DFT results

Si hopping along Si³⁺-O-Si⁴⁺ in amorphous SiO2 with an oxygen vacancy (across 4: Si-O-Si 119°) was studied in r2SCAN (VASP, relaxed, arrangements: 3), where its total-energy change for the migration step equals 0.120 eV.